DFT results

PBE run on orthorhombic ScAlN2 (space group Pmmn, no. 59), on the lattice of ScTiN2 finished: computed direct gap E_g,dir = 0.881 eV
GLLB-SC run on cubic cesium silver indium chloride, +4.5% biaxial strain in the (001) plane, other dimensions held finished: computed electronic band gap = 2.58 eV